DFT results

- TaMo3 (P4/mmm), neutral Mo vacancy (site 3 of 4), 32-atom cell: HSE density of electronic states g(E) within roughly 0.4 eV on either side of the Fermi level 0.522 states/eV per atom
- Mo<sub>2</sub>NbTa<sub>2</sub>S<sub>10</sub> (P1, triclinic), I-on-S substitution (site 5 of 10), 1 out of 20: HSE06+D3(BJ) density of electronic states g(E) within roughly 0.4 eV on either side of the Fermi level 0.245 states/eV per atom
- ScSrAs (P4/nmm, tetragonal): HSE density of electronic states g(E) within roughly 0.4 eV on either side of the Fermi level 0.575 states/eV per atom
- Al<sub>2</sub>Ga<sub>2</sub>N<sub>3</sub>P (R3m, rhombohedral), Sc-on-Al substitution (3-fold site), 1 out of 8: GGA-PBEsol density of electronic states g(E) within roughly 0.4 eV on either side of the Fermi level 0.114 states/eV per atom
- AlWMo<sub>4</sub> (C2/m, monoclinic): LDA density of electronic states g(E) within roughly 0.4 eV on either side of the Fermi level 0.597 states/eV per atom
- Sn<sub>4</sub>Cu<sub>2</sub>ZrHf (P4mm, tetragonal), Y-on-Zr substitution, 1 out of 4: HSE density of electronic states g(E) within roughly 0.4 eV on either side of the Fermi level 0.344 states/eV per atom
- InZnFe<sub>6</sub>N<sub>2</sub> (Fm-3m, cubic), neutral In-site vacancy, supercell size: 40 atoms: HSE density of electronic states g(E) within roughly 0.4 eV on either side of the Fermi level 0.285 states/eV per atom, electron spin polarization in an energy window around E<sub>F</sub> -65.15 %, cell spin magnetic moment 58.81 μB, largest local magnetic moment (spin contribution) 2.547 μB
- Bi2CuO4 (P4/ncc), Se substituting for O, 1 in 16: GGA-PBEsol (remark: not the ground state; doubtful: the moment doesn't fit the electron count, so bands are partly filled on this k-mesh) density of electronic states g(E) within roughly 0.4 eV on either side of the Fermi level 0.192 states/eV per atom, electron spin polarization in an energy window around E<sub>F</sub> 26.97 %, cell spin magnetic moment 3.616 μB, largest local magnetic moment (spin contribution) 0.523 μB
- Au<sub>3</sub>RhIr<sub>3</sub>La<sub>8</sub> (R-3m, rhombohedral), neutral Ir-site vacancy, supercell size: 30 atoms: r²SCAN density of electronic states g(E) within roughly 0.4 eV on either side of the Fermi level 0.685 states/eV per atom
- Ag2Zn7 (P-31m), neutral Ag vacancy, 27-atom cell: BEEF-vdW density of electronic states g(E) within roughly 0.4 eV on either side of the Fermi level 0.317 states/eV per atom
- SnInMg<sub>14</sub> (P4/mmm, tetragonal): r²SCAN+D3(BJ) density of electronic states g(E) within roughly 0.4 eV on either side of the Fermi level 0.382 states/eV per atom
- BiIn<sub>2</sub>Ni<sub>2</sub> (P3m1, trigonal), Ag-on-Bi substitution, 1 out of 6: r²SCAN density of electronic states g(E) within roughly 0.4 eV on either side of the Fermi level 0.431 states/eV per atom
- SnGe<sub>6</sub> (R-3m, rhombohedral), neutral Ge-on-Sn antisite defect, supercell size: 42 atoms: r²SCAN density of electronic states g(E) within roughly 0.4 eV on either side of the Fermi level 0.037 states/eV per atom
- Sr3CoZnO6 (R-3c), Al substituting for Zn, 1 in 4: r²SCAN (remark: doubtful: the run may have ended in a false, metastable or unconverged electronic or spin state) density of electronic states g(E) within roughly 0.4 eV on either side of the Fermi level 0.295 states/eV per atom, electron spin polarization in an energy window around E<sub>F</sub> -1.08 %, cell spin magnetic moment 0.706 μB
- EuRu2P2 (I4/mmm, #139): HSE density of electronic states g(E) within roughly 0.4 eV on either side of the Fermi level 0.277 states/eV per atom, electron spin polarization in an energy window around E<sub>F</sub> 18.38 %, largest local magnetic moment (spin contribution) 6.898 μB
- ZnIr<sub>2</sub>Zr (Fm-3m, cubic), Ru-on-Ir substitution, 1 out of 16: mBEEF density of electronic states g(E) within roughly 0.4 eV on either side of the Fermi level 0.186 states/eV per atom
- Al<sub>2</sub>Pd (Fm-3m, cubic), Pb-on-Al substitution, doped with 12.5% lead: LAK (remark: doubtful) density of electronic states g(E) within roughly 0.4 eV on either side of the Fermi level 0.378 states/eV per atom
- InSc<sub>3</sub>O<sub>2</sub> (Pmmn, orthorhombic), Cd-on-In substitution, 1 out of 4: GGA-PBEsol density of electronic states g(E) within roughly 0.4 eV on either side of the Fermi level 0.347 states/eV per atom
- Au<sub>2</sub>Sr<sub>2</sub>Ge<sub>3</sub> (P2<sub>1</sub>/m, monoclinic), Si-on-Ge substitution (9-fold site), 1 out of 12: HSE density of electronic states g(E) within roughly 0.4 eV on either side of the Fermi level 0.262 states/eV per atom
- Ba2GaAl (R3m): GGA-PBEsol density of electronic states g(E) within roughly 0.4 eV on either side of the Fermi level 0.946 states/eV per atom
- WNb<sub>3</sub>S<sub>8</sub> (Cm, monoclinic): rev-vdW-DF2 density of electronic states g(E) within roughly 0.4 eV on either side of the Fermi level 0.557 states/eV per atom
- NbTa<sub>2</sub>ZrN<sub>4</sub> (P4mm, tetragonal), Hf-on-Zr substitution, 1 out of 4: r²SCAN+SOC density of electronic states g(E) within roughly 0.4 eV on either side of the Fermi level 0.379 states/eV per atom
- Ga<sub>2</sub>Ru<sub>3</sub>Mg<sub>3</sub>B (P31m, trigonal), Hg-on-Ga substitution, 1 out of 6: GGA-PBEsol density of electronic states g(E) within roughly 0.4 eV on either side of the Fermi level 0.601 states/eV per atom
- In<sub>3</sub>Ru<sub>2</sub>Sc<sub>3</sub> (P-62m, hexagonal), Cd-on-In substitution, 1 out of 9: r²SCAN density of electronic states g(E) within roughly 0.4 eV on either side of the Fermi level 0.653 states/eV per atom